DFT results

HCO on the (111) surface of rhodium precovered with 3.0 CH₂CHCH₂ species per nm², 1.01 nm² cell; rev-vdW-DF2; minimum adsorbate–surface C–Rh distance: 2.06 angstrom; minimum adsorbate–surface O–Rh distance: 2.09 angstrom; r(C–H) within the adsorbate: 1.11 angstrom; r(C–O) within the adsorbate: 1.30 angstrom